Simulation summary

Formula & Case & Theory & Remark & Result \\
\hline
clean (0001) surface of cobalt & Cl atom (in Cl4W; bonded to W) of the adsorbed product of the step WCl5 → WCl4* + Cl*, coverage 1.19 per nm² & PBEsol ΔSCF on r²SCAN+rVV10 geometries & its lab check passed, but had no case like this; the program warned about the relaxation's electronic state; the product may have lower forms & core-level Cl 2p3/2 binding energy (from the Fermi level, calibrated to one measured line) 198.29 eV \\
hydroxyl-terminated monoclinic HfO2 (-111) (terminal OH: 2.3 nm⁻², bridging OH: 2.3 nm⁻², H2O: 2.3 nm⁻²) & Cl atom (bonded to Hf; one of 2 alike) of intact adsorbed HfCl4, coverage 0.76 per nm² & r²SCAN ΔSCF on r²SCAN+rVV10 geometries & its lab check passed, but had no case like this; a bond of the surface opens & core-level Cl 2p3/2 binding energy (from the vacuum level of the adsorbate-free surface, calibrated to one measured line) 203.20 eV \\
bare α-quartz SiO2(0001), closed by siloxane bridges & Cl atom (in Cl3Hf; bonded to Hf; Cl-Hf 2.37 Å) of the adsorbed product of the step HfCl4 → HfCl3* + Cl*, coverage 0.70 per nm² & PBEsol ΔSCF on r²SCAN+rVV10 geometries & its lab check passed, but had no case like this; the product may have lower forms & core-level Cl 2p3/2 binding energy (from the vacuum level of the adsorbate-free surface, calibrated to one measured line) 204.17 eV \\